r2SCAN+rVV10 gives the band of the bend of OH bonded to Si (mixed with the Si-O stretch of OH bonded to Si; one mode per cell) at the reacting site after the step O-HfCl3* + H2S → O-HfCl2(SH)* + HCl (earlier: HfCl4 binds at O-H and loses Cl as HCl) on α-cristobalite SiO2(101) with 4.9 single silanols per nm² (1.6 nm² cell) (remark: not checked against measurements; the product may have lower forms) an infrared band strength per cell for out-of-plane polarisation of 9.3 km/mol.